Computed values

compound, space group, functional, ρ × λ (worst axis) [×10⁻¹⁶ Ω m²]
hexagonal Sc3Ru3Sn2Si, "P-62m, No. 189", r2SCAN, 768